{"compound": "Zn8IrMg3", "space_group": "No. 160", "method": "r²SCAN", "volume [Å3/atom]": 15}
{"compound": "RbCrMo2O8", "space_group": "P-3m1", "method": "r2SCAN+U", "volume [Å3/atom]": 17}